Computed values

At the r2SCAN+rVV10 level, the reaction F* + MoOCl4 → Cl* + MoOFCl3 on fluorine-terminated TiN(111) with fluorine on every site that the next nitrogen layer would occupy (0.93 nm² cell) (remark: this method missed its lab check on barriers; a lower path may exist; a structure isn't fully relaxed; includes a rearrangement of the surface; its electronic state is in doubt; other bonds change too; the path was followed in a higher electronic state; the saddle may be that of another motion) shows an Ea from the adsorbed state of 0.38 eV.